Relaxed structures from a DFT study of interstitial H near the interface of amorphous HfO2 on amorphous SiO2

They can include metastable forms and reference structures, such as a clean host or a free molecule. Learned potentials proposed many of the starting structures, and made any amorphous part.

A periodic cell (HHf40O150Si35, charge -1), relaxed in r2SCAN:
226
Lattice="11 0 0 0 11 0 0 0 24.3671" pbc="T T T"
O 3.903 5.875 0
O 7.029 3.665 0.074
Si 8.03 2.37 0.173
Hf 8.007 7.382 0.166
Hf 3.25 10.741 0.3
O 0.793 8.611 0.529
O 1.143 3.31 0.591
O 7.083 1.218 0.885
Hf 4.309 7.581 0.974
O 9.332 2.824 1.067
Hf 10.565 4.695 1.162
O 8.682 5.759 1.333
O 6.223 8.059 1.27
Hf 10.773 10.213 1.281
O 1.502 0.254 1.357
O 9.037 8.685 1.474
Hf 7.351 10.126 1.552
O 3.929 0.869 1.902
O 3.449 9.297 1.895
O 9.139 0.195 2.014
Hf 2.212 2.16 2.102
O 4.168 3.318 2.408
O 0.538 5.986 2.356
O 3.357 6.724 2.517
Hf 5.657 1.937 2.654
O 7.398 2.946 2.907
O 5.861 10.831 2.9
Hf 7.774 4.939 3.028
O 0.195 9.125 3.034
O 0.281 1.78 3.064
Hf 9.305 1.957 3.143
O 9.779 4.199 3.22
Hf 1.616 7.65 3.336
O 1.813 3.765 3.372
O 5.831 5.445 3.426
O 7.653 9.288 3.4
Hf 3.676 10.502 3.546
Hf 3.791 4.954 3.586
Hf 9.373 8.305 3.629
O 2.574 1.117 3.983
O 8.204 6.667 4.04
O 8.275 0.653 4.42
Hf 0.312 5.086 4.392
O 2.726 8.858 4.505
O 5.416 1.748 4.609
O 10.916 7.142 4.616
O 2.171 6.063 4.669
Hf 6.68 10.246 4.877
Hf 1.127 2.098 5.055
O 9.974 2.466 5.23
O 7.507 4.446 5.231
O 4.692 10.281 5.21
O 3.894 3.964 5.33
O 6.146 8.31 5.348
Hf 6.536 6.355 5.394
O 0.289 0.274 5.643
O 9.27 8.976 5.552
O 4.531 6.37 5.667
O 1.259 3.976 5.821
O 10.062 5.323 6.08
Hf 9.244 0.421 6.181
Hf 4.159 8.456 6.184
Hf 4.478 2.27 6.317
Hf 8.846 3.72 6.48
Hf 2.789 5.274 6.635
O 2.454 1.72 6.653
Hf 9.842 7.281 6.665
O 7.356 10.688 6.737
O 7.8 6.648 6.992
Hf 1.008 10.2 7.143
O 8.398 1.895 7.213
O 2.936 9.898 7.171
O 0.583 8.219 7.288
O 4.923 0.658 7.49
O 5.972 2.942 7.559
O 3.163 7.117 7.555
O 9.985 10.419 7.817
O 5.106 8.812 7.909
O 3.434 3.775 7.964
O 1.215 5.593 7.953
O 0.092 2.972 8.067
Hf 6.789 1.017 8.252
O 8.802 4.31 8.415
O 5.58 5.768 8.521
Hf 1.9 2.314 8.587
O 9.714 6.727 8.728
O 1.181 0.358 8.773
Hf 4.008 10.504 8.935
Hf 7.714 6.084 9.037
Hf 1.632 7.419 8.993
Hf 10.76 4.65 9.102
Hf 5.16 3.911 9.28
Hf 4.747 7.482 9.354
O 6.058 10.521 9.527
O 3.486 1.47 9.577
O 3.074 8.814 9.564
O 8.47 0.996 9.663
O 6.826 7.712 9.731
Hf 10.243 10.677 9.801
O 0.415 8.857 9.996
O 6.042 2.162 10.082
O 3.166 6.339 10.133
O 6.985 4.486 10.155
O 1.422 3.608 10.331
O 0.592 6.119 10.37
Hf 8.071 2.797 10.574
O 9.027 9.235 10.622
O 9.87 3.698 10.835
Hf 7.058 9.444 10.884
O 4.035 3.867 11.005
O 10.874 0.948 11.133
O 8.63 6.365 11.246
Hf 10.329 7.603 11.183
O 5.07 8.459 11.244
O 4.033 10.791 11.369
Hf 4.215 1.878 11.503
Hf 2.296 5.381 11.635
Hf 0.31 2.671 11.873
H 6.249 5.873 12.035
Si 4.27 9.461 12.237
O 7.28 10.898 12.18
O 2.381 1.919 12.432
O 7.962 2.409 12.463
Si 7.529 6.431 12.458
O 1.09 7.004 12.456
O 7.281 8.072 12.724
O 5.501 1.706 12.988
O 2.963 8.886 12.967
Si 7.038 1.21 13.077
O 0.928 4.364 13.1
O 3.507 5.976 13.116
O 9.993 8.028 13.122
O 5.326 9.679 13.486
O 0.296 1.996 13.808
Si 0.3 7.389 13.829
Si 1.789 1.437 13.903
O 7.927 5.755 13.861
Si 6.377 8.579 14.03
O 1.753 10.858 14.093
Si 4.406 6.074 14.422
O 5.583 7.227 14.421
Si 2.296 9.387 14.351
O 7.515 0.891 14.591
O 9.616 3.987 14.61
Si 0.167 4.504 14.566
O 5.044 4.592 14.641
O 0.073 6.11 14.771
O 1.077 8.446 14.76
O 2.8 2.053 14.989
Si 8.357 4.854 15.134
O 7.37 9.267 15.108
O 3.362 9.378 15.56
O 7.21 3.872 15.743
Si 7.827 10.751 15.664
O 3.641 6.41 15.834
O 0.822 3.937 15.934
Si 5.609 3.873 15.981
O 9.364 10.872 16.191
O 5.028 2.384 16.252
Si 3.484 1.946 16.443
O 8.75 5.853 16.36
O 0.436 1.422 16.842
O 6.95 0.046 16.981
O 3.286 0.492 17.088
Si 3.442 9.904 17.073
Si 1.02 2.927 17.177
O 5.041 4.709 17.267
Si 4.371 6.191 17.269
Si 10.139 0.614 17.41
O 2.619 2.899 17.431
O 5.661 7.139 17.503
O 4.885 9.602 17.669
Si 8.963 5.76 17.954
O 2.424 9.096 18.033
O 9.254 1.721 18.224
Si 6.26 10.228 18.16
O 8.847 4.231 18.427
O 10.334 6.473 18.427
O 3.305 6.562 18.426
O 0.293 3.368 18.561
O 10.513 10.525 18.555
O 7.116 8.954 18.676
O 7.835 6.483 18.808
Si 6.575 7.432 18.8
Si 9.759 3.056 19.004
Si 2.667 7.9 19.107
O 6.047 0.229 19.394
O 1.276 7.505 19.746
Si 10.719 7.174 19.834
Si 9.977 10.172 20.048
O 5.828 7.105 20.19
O 9.935 8.563 20.152
O 3.619 8.436 20.322
O 8.511 10.78 20.345
Si 7.077 0.471 20.605
O 9.626 2.947 20.625
O 7.209 2.063 20.769
O 10.442 6.155 21.073
O 10.979 10.855 21.134
Si 4.672 7.571 21.21
Si 8.329 2.872 21.602
O 3.861 6.3 21.8
O 6.408 10.882 21.933
O 7.74 4.325 21.986
O 5.404 8.475 22.35
O 0.985 7.546 22.542
Si 0.422 0.29 22.622
O 0.946 1.845 22.632
Si 10.621 6.603 22.631
O 5.162 4.226 22.701
O 2.557 4.094 22.812
Si 3.832 5.129 22.942
O 8.57 2.082 23.016
Si 6.115 9.768 23.032
O 1.735 10.265 22.99
O 9.366 7.463 23.126
Si 6.657 4.629 23.167
Si 1.604 8.635 23.524
Si 1.902 2.803 23.559
O 6.738 6.159 23.597
O 10.792 5.386 23.691
O 10.392 10.922 23.78
O 3.18 8.557 23.88
O 7.466 9.398 23.863
O 3.007 1.801 24.197
O 5.161 10.399 24.175

A periodic cell (HHf40O150Si35, charge -1), relaxed in r2SCAN:
226
Lattice="11 0 0 0 11 0 0 0 24.3671" pbc="T T T"
O 7.001 3.686 0.042
Si 7.966 2.376 0.17
Hf 8.045 7.339 0.168
Hf 3.32 10.777 0.199
O 1.206 3.252 0.544
O 0.791 8.765 0.563
O 7.002 1.267 0.917
Hf 4.332 7.619 0.885
O 9.285 2.8 1.053
O 1.652 0.296 1.223
Hf 10.592 4.604 1.157
O 6.251 8.003 1.201
O 9.052 8.71 1.391
Hf 10.825 10.442 1.395
O 8.716 5.827 1.504
Hf 7.262 10.082 1.476
O 3.996 0.906 1.84
O 3.447 9.296 1.861
O 8.988 0.145 1.967
Hf 2.242 2.112 2.053
O 0.66 5.863 2.259
O 4.163 3.397 2.49
O 3.482 6.722 2.463
Hf 5.653 1.964 2.666
O 0.135 1.346 2.861
O 5.846 10.78 2.913
O 7.37 3.028 2.974
O 0.222 9.155 2.989
Hf 9.221 1.882 3.099
O 9.829 4.108 3.216
Hf 1.669 7.65 3.214
Hf 7.918 4.985 3.269
O 7.542 9.101 3.276
O 1.483 3.43 3.376
Hf 9.363 8.288 3.394
Hf 3.757 10.464 3.494
Hf 4.05 5.091 3.68
O 6.009 5.521 3.666
O 2.534 0.995 3.883
O 8.165 0.592 4.347
Hf 0.411 4.993 4.305
O 8.423 6.676 4.346
O 10.977 7.123 4.386
O 2.784 8.776 4.443
O 2.234 5.949 4.533
O 5.306 1.671 4.573
Hf 6.702 10.056 4.841
Hf 1.115 1.952 4.972
O 10.008 2.3 5.144
O 4.714 10.169 5.219
O 3.878 3.855 5.275
O 9.261 9.118 5.282
O 7.705 4.437 5.457
O 6.181 8.143 5.47
O 4.519 6.246 5.646
O 0.285 0.133 5.652
O 1.289 3.861 5.788
Hf 6.569 6.193 5.811
O 10.213 5.307 5.999
Hf 9.213 0.326 6.062
Hf 9.843 7.312 6.183
Hf 4.155 8.366 6.157
Hf 4.407 2.147 6.301
O 2.39 1.569 6.58
Hf 9.165 3.606 6.593
Hf 2.753 5.149 6.574
O 7.313 10.634 6.683
O 8.395 1.835 7.131
O 8.113 6.854 7.099
O 2.837 7.139 7.101
O 0.381 8.122 7.145
Hf 0.854 10.125 7.245
O 2.803 9.743 7.403
O 4.893 0.528 7.53
O 5.931 2.851 7.481
O 3.446 3.571 7.828
O 9.831 10.385 7.779
O 0.01 3.046 7.963
O 1.241 5.488 7.981
O 5.988 5.701 7.959
O 5.044 8.595 7.973
Hf 6.79 0.983 8.198
Hf 1.849 2.256 8.5
O 8.834 4.256 8.482
O 0.922 0.477 8.732
Hf 1.675 7.416 8.713
Hf 7.852 6.054 8.975
Hf 4.073 10.312 8.968
Hf 5.179 4.005 9.058
Hf 10.873 4.622 9.233
O 3.699 5.693 9.328
O 9.857 6.494 9.271
O 3.365 1.289 9.479
O 6.15 10.447 9.528
O 8.448 1.123 9.64
Hf 4.896 7.305 9.556
O 0.47 8.947 9.6
O 3.19 8.407 9.688
Hf 10.145 10.84 9.768
O 6.955 7.572 9.875
O 5.998 2.214 9.968
O 6.884 4.631 10.15
O 1.436 3.534 10.217
O 1.159 6.277 10.449
Hf 8.015 2.922 10.558
O 9.146 9.287 10.7
O 9.866 3.732 10.886
O 4.097 3.772 10.922
Hf 10.478 7.656 10.895
Hf 7.126 9.395 10.943
O 10.804 0.999 11.158
Hf 4.212 1.778 11.332
Hf 2.876 5.327 11.307
H 4.367 6.464 11.326
O 5.188 8.568 11.288
O 3.869 10.688 11.277
O 8.95 6.66 11.84
Hf 0.36 2.722 11.909
Si 4.201 9.44 12.241
O 7.293 10.903 12.159
O 2.431 2.001 12.352
O 7.847 2.447 12.422
O 0.426 7.693 12.596
O 5.419 1.621 12.87
O 7.228 8.23 12.95
Si 6.975 1.215 13.034
O 2.95 8.711 12.973
O 0.799 4.367 13.104
O 3.277 5.816 13.215
Si 8.363 7.067 13.263
O 5.182 9.814 13.506
Si 1.893 1.454 13.825
O 0.355 1.849 13.752
O 2.121 10.886 13.952
O 7.658 5.873 14.095
Si 0.047 7.574 14.147
Si 6.139 8.674 14.133
O 9.438 7.807 14.233
Si 2.302 9.354 14.333
O 5.301 7.323 14.359
Si 4.256 6.055 14.456
O 7.401 0.917 14.571
O 9.567 4.197 14.559
Si 0.165 4.598 14.577
O 5.037 4.646 14.704
O 2.799 2.175 14.935
O 0.364 6.18 14.878
O 0.916 8.731 14.86
Si 8.288 4.903 15.239
O 7.052 9.352 15.29
O 3.329 9.231 15.576
Si 7.633 10.835 15.726
O 0.699 3.87 15.928
O 7.18 3.884 15.854
O 3.533 6.364 15.895
Si 5.567 3.913 16.049
O 9.179 10.88 16.242
O 4.977 2.423 16.286
Si 3.433 1.97 16.398
O 8.798 5.833 16.465
O 3.232 0.467 16.916
O 0.326 1.365 16.859
O 6.774 0.241 17.031
Si 3.378 9.886 17.041
Si 0.925 2.872 17.166
O 4.984 4.73 17.342
Si 4.324 6.219 17.303
Si 10.007 0.602 17.442
O 2.526 2.839 17.422
O 5.645 7.154 17.442
O 4.803 9.62 17.699
O 2.345 9.156 18.047
Si 8.959 5.774 18.058
O 9.149 1.743 18.238
Si 6.164 10.296 18.166
O 10.342 6.474 18.501
O 3.302 6.654 18.476
O 7.106 9.032 18.54
O 0.223 3.336 18.557
O 8.79 4.269 18.59
O 10.365 10.517 18.595
Si 6.561 7.516 18.725
O 7.822 6.572 18.824
Si 9.704 3.041 19.045
Si 2.631 7.985 19.139
O 5.928 0.186 19.477
O 1.256 7.583 19.806
Si 10.717 7.192 19.898
O 5.802 7.254 20.121
Si 9.873 10.161 20.103
O 9.886 8.551 20.224
O 3.579 8.539 20.349
O 8.388 10.717 20.418
Si 6.978 0.459 20.66
O 9.612 2.861 20.661
O 7.156 2.049 20.768
O 10.493 6.136 21.112
Si 4.646 7.631 21.171
O 10.86 10.881 21.174
Si 8.294 2.831 21.607
O 3.861 6.318 21.699
O 7.745 4.304 21.959
O 6.294 10.927 22.013
O 5.379 8.467 22.364
Si 0.399 0.335 22.626
O 0.968 1.873 22.566
O 5.16 4.26 22.638
O 1.013 7.508 22.644
Si 10.65 6.57 22.671
O 2.556 4.128 22.754
Si 3.83 5.167 22.859
O 1.705 10.292 22.926
O 8.495 2.036 23.021
Si 6.141 9.724 23.047
Si 6.654 4.636 23.125
O 9.399 7.438 23.134
Si 1.96 2.799 23.48
Si 1.57 8.701 23.547
O 6.777 6.16 23.551
O 10.756 5.322 23.704
O 3.17 8.643 23.838
O 7.526 9.349 23.788
O 10.431 0.057 23.858
O 3.116 1.796 24.024
O 3.897 5.938 24.267
O 5.288 10.274 24.326

A periodic cell (HHf40O150Si35, charge +1), relaxed in r2SCAN:
226
Lattice="11 0 0 0 11 0 0 0 24.3671" pbc="T T T"
O 7.055 3.697 0.091
Hf 8.046 7.361 0.148
Si 8.014 2.381 0.188
Hf 3.32 10.753 0.222
O 1.209 3.276 0.566
O 0.831 8.693 0.557
O 7.047 1.26 0.929
Hf 4.353 7.592 0.897
O 9.328 2.81 1.085
Hf 10.616 4.622 1.149
O 6.262 8.025 1.228
O 1.633 0.256 1.29
Hf 10.825 10.347 1.333
O 9.066 8.722 1.393
O 8.733 5.848 1.501
Hf 7.287 10.095 1.472
O 3.998 0.889 1.863
O 3.449 9.274 1.865
O 9.055 0.15 1.975
Hf 2.245 2.109 2.06
O 0.669 5.882 2.288
O 4.197 3.372 2.506
O 3.462 6.703 2.479
Hf 5.68 1.953 2.681
O 0.21 1.487 2.948
O 5.851 10.791 2.915
O 7.401 3.013 2.977
O 0.214 9.121 2.992
Hf 9.267 1.89 3.097
O 9.838 4.136 3.235
Hf 7.913 4.973 3.2
Hf 1.641 7.628 3.199
O 7.57 9.14 3.292
O 1.6 3.513 3.411
Hf 9.352 8.267 3.404
Hf 3.736 10.465 3.478
O 5.987 5.485 3.627
Hf 4.009 5.068 3.658
O 2.578 1.026 3.924
Hf 0.405 4.997 4.336
O 8.358 6.656 4.346
O 8.193 0.591 4.352
O 10.933 7.099 4.413
O 2.749 8.774 4.456
O 5.392 1.683 4.622
O 2.208 5.991 4.609
Hf 6.688 10.097 4.829
Hf 1.135 1.989 4.968
O 10.004 2.326 5.181
O 4.695 10.178 5.202
O 3.903 3.87 5.327
O 9.295 9.084 5.305
O 7.645 4.415 5.447
O 6.154 8.161 5.396
O 0.295 0.164 5.629
O 4.491 6.281 5.558
Hf 6.557 6.212 5.689
O 1.288 3.873 5.833
O 10.189 5.293 6.045
Hf 9.215 0.342 6.059
Hf 4.13 8.36 6.062
Hf 9.837 7.301 6.221
Hf 4.473 2.173 6.317
O 2.443 1.616 6.609
Hf 9.082 3.613 6.561
Hf 2.782 5.133 6.574
O 7.319 10.632 6.688
O 8.055 6.808 7.088
O 0.49 8.036 7.124
O 8.393 1.819 7.165
Hf 0.857 10.083 7.158
O 2.791 9.664 7.33
O 4.902 0.538 7.534
O 3.249 6.982 7.495
O 5.938 2.849 7.586
O 9.845 10.291 7.734
O 5.124 8.758 7.805
O 3.439 3.661 7.946
O 0.037 3.027 8.027
O 1.283 5.523 8.029
O 5.863 5.722 8.004
Hf 6.791 0.943 8.217
Hf 1.86 2.223 8.49
O 8.817 4.249 8.48
O 0.924 0.428 8.65
Hf 1.692 7.426 8.773
Hf 4.042 10.304 8.915
Hf 7.82 6.029 8.969
Hf 4.881 7.284 9.115
Hf 5.139 3.95 9.235
Hf 10.85 4.62 9.218
O 9.806 6.494 9.258
O 3.332 1.212 9.527
O 8.449 1.069 9.642
O 3.253 8.46 9.636
O 0.456 8.932 9.618
O 6.103 10.358 9.597
Hf 10.15 10.786 9.695
O 3.852 5.744 9.933
O 6.804 7.532 9.863
O 5.984 2.156 10.043
O 6.891 4.592 10.17
O 1.421 3.546 10.277
O 1.113 6.291 10.502
Hf 8.006 2.873 10.554
O 9.071 9.252 10.603
O 9.857 3.7 10.884
Hf 10.46 7.657 10.904
O 4.01 3.594 11.018
Hf 7.127 9.321 10.974
O 10.87 0.916 11.102
O 3.972 10.496 11.288
Hf 4.199 1.628 11.397
Hf 2.624 5.045 11.434
O 4.947 8.127 11.515
Hf 0.294 2.622 11.882
O 8.95 6.659 11.859
H 4.977 7.283 12.004
O 7.308 10.827 12.18
O 2.386 1.825 12.357
O 7.875 2.376 12.41
Si 4.11 9.325 12.361
O 0.324 7.944 12.615
O 5.439 1.539 12.909
O 3.595 5.952 12.949
Si 7.001 1.155 13.047
O 1.089 4.365 12.961
O 7.227 8.19 12.967
O 2.845 8.727 13.133
Si 8.374 7.028 13.3
O 5.191 9.737 13.512
O 0.326 1.971 13.777
Si 1.84 1.447 13.875
O 7.692 5.815 14.111
O 1.884 10.879 14.107
O 9.67 4.175 14.234
Si 0.019 7.62 14.16
Si 6.19 8.669 14.199
O 9.408 7.762 14.311
Si 0.268 4.572 14.409
Si 4.339 6.029 14.385
O 5.384 7.298 14.428
Si 2.213 9.377 14.499
O 7.454 0.897 14.574
O 5.065 4.595 14.603
O 0.446 6.156 14.635
O 2.816 2.178 14.911
O 0.875 8.668 15.03
Si 8.415 4.751 15.119
O 7.105 9.367 15.321
O 7.236 3.8 15.733
O 3.469 6.294 15.738
O 3.33 9.316 15.652
O 0.723 3.908 15.806
Si 7.691 10.857 15.766
Si 5.621 3.911 15.976
O 4.964 2.461 16.296
O 9.236 10.927 16.259
Si 3.408 2.031 16.41
O 9.131 5.468 16.375
O 0.329 1.469 16.853
O 3.102 0.556 16.963
O 6.835 0.284 17.056
Si 0.908 2.988 17.119
Si 3.344 9.984 17.124
O 5.088 4.849 17.208
Si 4.215 6.232 17.195
O 2.512 2.979 17.374
O 5.335 7.379 17.416
Si 10.037 0.68 17.463
O 4.771 9.849 17.777
Si 8.942 5.732 17.954
O 2.341 9.145 18.067
O 9.17 1.823 18.249
O 7.633 6.58 18.188
Si 6.183 10.395 18.217
O 3.111 6.532 18.338
O 0.165 3.513 18.464
O 10.213 6.551 18.5
Si 6.453 7.546 18.58
O 7.035 9.06 18.559
O 10.411 10.591 18.603
O 8.708 4.351 18.749
Si 9.698 3.13 19.065
Si 2.598 7.9 19.084
O 5.999 0.304 19.514
O 1.223 7.567 19.789
Si 10.672 7.22 19.889
O 5.902 7.127 20.047
Si 9.915 10.205 20.102
O 3.646 8.386 20.234
O 9.876 8.596 20.22
O 8.447 10.788 20.431
Si 7.047 0.538 20.7
O 9.696 2.905 20.682
O 7.23 2.124 20.819
O 10.453 6.158 21.101
Si 4.742 7.555 21.096
O 10.94 10.88 21.165
Si 8.386 2.885 21.644
O 3.966 6.273 21.706
O 7.834 4.351 22.029
O 6.363 10.983 22.044
O 5.442 8.494 22.241
Si 0.444 0.322 22.624
O 0.998 1.864 22.599
O 1.036 7.496 22.612
O 5.216 4.213 22.68
Si 10.66 6.576 22.656
O 2.604 4.11 22.773
Si 3.891 5.135 22.874
Si 6.153 9.734 23.01
O 1.748 10.276 22.961
O 8.578 2.067 23.052
O 9.426 7.455 23.15
Si 6.699 4.634 23.162
Si 1.975 2.805 23.508
Si 1.616 8.66 23.534
O 6.766 6.167 23.585
O 10.775 5.333 23.701
O 10.451 0.007 23.83
O 3.211 8.601 23.837
O 7.522 9.348 23.794
O 3.095 1.798 24.12
O 3.934 5.91 24.286
O 5.273 10.265 24.285

A periodic cell (HHf40O150Si35, charge -1), relaxed in r2SCAN:
226
Lattice="11 0 0 0 11 0 0 0 24.3671" pbc="T T T"
O 3.858 5.87 0.001
O 7.024 3.663 0.08
Hf 7.99 7.377 0.144
Si 8.037 2.372 0.153
Hf 3.221 10.721 0.297
O 0.754 8.596 0.49
O 1.131 3.307 0.595
O 7.088 1.209 0.853
Hf 4.295 7.571 0.969
O 9.335 2.822 1.054
Hf 10.558 4.71 1.134
O 8.676 5.756 1.314
O 6.207 8.058 1.27
Hf 10.756 10.195 1.263
O 1.479 0.245 1.365
O 9.024 8.679 1.454
Hf 7.349 10.118 1.54
O 3.913 0.851 1.899
O 3.422 9.279 1.898
O 9.137 0.194 2.01
Hf 2.2 2.148 2.105
O 4.161 3.305 2.396
O 0.533 5.981 2.354
O 3.364 6.707 2.526
Hf 5.659 1.922 2.608
O 7.396 2.934 2.889
O 5.866 10.822 2.879
Hf 7.77 4.926 3.013
O 0.197 9.098 3.016
O 0.283 1.781 3.086
Hf 9.307 1.958 3.145
O 9.777 4.195 3.204
Hf 1.634 7.643 3.344
O 1.816 3.759 3.381
O 5.829 5.432 3.43
O 7.664 9.291 3.394
Hf 3.682 10.495 3.55
Hf 3.789 4.927 3.588
Hf 9.374 8.298 3.619
O 2.592 1.122 4.006
O 8.212 6.657 4.019
O 8.298 0.655 4.423
Hf 0.3 5.072 4.388
O 2.738 8.854 4.513
O 5.433 1.733 4.565
O 10.921 7.129 4.628
O 2.175 6.057 4.674
Hf 6.703 10.252 4.879
Hf 1.129 2.109 5.067
O 7.518 4.439 5.217
O 4.711 10.289 5.209
O 9.962 2.498 5.261
O 3.874 3.953 5.345
Hf 6.55 6.357 5.382
O 6.164 8.314 5.353
O 9.27 8.962 5.545
O 0.296 0.287 5.64
O 4.563 6.355 5.717
O 1.246 3.985 5.832
O 10.058 5.308 6.1
Hf 9.253 0.459 6.199
Hf 4.185 8.465 6.219
Hf 4.476 2.218 6.256
Hf 8.809 3.755 6.529
Hf 2.769 5.295 6.634
Hf 9.886 7.29 6.636
O 2.435 1.734 6.687
O 7.379 10.706 6.734
O 7.798 6.612 7.001
Hf 1.052 10.234 7.144
O 8.391 1.924 7.229
O 2.969 9.902 7.173
O 0.605 8.253 7.28
O 4.927 0.656 7.496
O 5.901 2.963 7.482
O 3.193 7.113 7.579
O 10.043 10.471 7.824
O 5.128 8.816 7.935
O 3.378 3.821 8.005
O 1.212 5.625 7.969
O 0.089 3.015 8.134
Hf 6.789 1.038 8.28
Hf 1.891 2.328 8.636
O 8.689 4.27 8.562
O 9.756 6.699 8.648
O 1.275 0.364 8.807
O 5.682 5.67 8.752
Hf 1.641 7.452 9.016
Hf 4.049 10.537 8.979
Hf 10.765 4.711 9.15
Hf 7.79 6.161 9.063
Hf 5.021 3.861 9.252
Hf 4.768 7.502 9.403
O 3.606 1.603 9.603
O 3.096 8.834 9.566
O 6.044 10.594 9.572
O 8.538 0.995 9.65
O 6.857 7.783 9.667
Hf 10.277 10.719 9.81
O 6.24 2.359 9.951
O 0.445 8.884 10.023
O 3.17 6.353 10.136
O 1.455 3.654 10.377
O 0.592 6.188 10.403
Hf 8.186 2.792 10.593
O 9.094 9.297 10.659
O 7.188 4.662 10.801
O 9.93 3.784 10.892
Hf 7.121 9.418 10.988
O 10.924 1.038 11.099
O 4.062 3.877 11.054
O 8.706 6.473 11.153
O 5.056 8.508 11.229
Hf 10.355 7.699 11.3
O 4.006 10.839 11.4
Hf 4.156 1.911 11.611
Hf 2.299 5.442 11.671
Hf 0.328 2.727 11.928
Si 7.441 5.804 12.014
H 6.106 6.377 12.003
O 7.255 0.031 12.087
Si 4.294 9.502 12.264
O 2.369 1.919 12.523
O 8.099 2.415 12.489
O 1.109 7.007 12.527
O 7.361 8.29 12.66
O 5.565 1.838 12.973
O 2.981 8.925 12.988
Si 7.085 1.272 13.071
O 3.569 6.052 13.069
O 0.98 4.391 13.157
O 10.104 8.167 13.224
O 7.826 5.42 13.545
O 5.345 9.714 13.499
O 0.261 2.018 13.845
Si 0.354 7.418 13.916
Si 1.718 1.387 13.965
Si 6.473 8.605 13.955
O 1.587 10.804 14.044
Si 4.479 6.133 14.373
O 5.68 7.244 14.384
Si 2.312 9.419 14.372
O 7.514 0.89 14.581
O 9.641 3.984 14.599
Si 0.175 4.53 14.599
O 5.028 4.608 14.588
O 0.042 6.128 14.814
O 1.217 8.375 14.876
Si 8.294 4.788 14.976
O 2.755 1.902 15.071
O 7.387 9.279 15.133
O 3.39 9.595 15.548
O 7.185 3.8 15.646
Si 7.849 10.755 15.658
O 3.675 6.466 15.768
Si 5.59 3.866 15.915
O 0.832 3.96 15.959
O 4.999 2.387 16.222
O 8.608 5.874 16.18
O 9.397 10.907 16.164
Si 3.478 1.935 16.511
O 0.457 1.447 16.865
O 7.012 0.063 17.005
Si 3.47 9.954 17.107
Si 1.03 2.955 17.204
O 5.057 4.729 17.198
Si 4.358 6.198 17.215
O 3.312 0.538 17.282
Si 10.148 0.632 17.404
O 2.63 2.95 17.446
O 5.603 7.179 17.501
O 4.922 9.618 17.647
Si 8.894 5.774 17.78
O 2.45 9.067 17.988
O 9.262 1.727 18.228
O 8.874 4.23 18.222
Si 6.297 10.224 18.154
O 10.238 6.52 18.311
O 3.262 6.507 18.365
O 10.512 10.529 18.541
O 0.297 3.394 18.582
O 7.76 6.408 18.702
O 7.132 8.932 18.672
Si 6.552 7.422 18.775
Si 9.739 3.101 18.949
Si 2.64 7.851 19.049
O 6.051 0.208 19.398
O 1.222 7.475 19.642
Si 10.66 7.168 19.742
Si 9.966 10.172 20.028
O 9.904 8.562 20.11
O 5.833 7.093 20.183
O 3.58 8.37 20.282
O 8.511 10.794 20.345
Si 7.072 0.475 20.606
O 9.557 3.055 20.568
O 7.184 2.07 20.764
O 10.407 6.158 21.003
O 10.971 10.839 21.123
Si 4.654 7.549 21.184
Si 8.293 2.912 21.575
O 3.861 6.276 21.796
O 6.408 10.892 21.941
O 7.684 4.35 21.982
O 5.366 8.484 22.315
O 0.954 7.549 22.492
Si 0.404 0.282 22.61
O 0.924 1.838 22.628
Si 10.592 6.594 22.568
O 5.128 4.2 22.736
O 2.529 4.083 22.808
Si 3.803 5.117 22.946
O 8.575 2.122 22.986
Si 6.088 9.763 23.015
O 1.718 10.258 22.982
O 9.327 7.434 23.081
Si 6.62 4.627 23.184
Si 1.579 8.62 23.494
Si 1.88 2.792 23.559
O 10.779 5.388 23.648
O 6.684 6.157 23.622
O 7.436 9.381 23.848
O 10.372 10.92 23.769
O 3.151 8.54 23.876
O 2.98 1.787 24.201
O 5.128 10.387 24.159
